First-principles data

We ran DFT (PBE) on a two-dimensional crystal of ordered Sn0.5Ge0.5Se and found that its minimum optical phonon frequency ω_min at the Γ point (imaginary modes negative) is 55.40 cm⁻¹.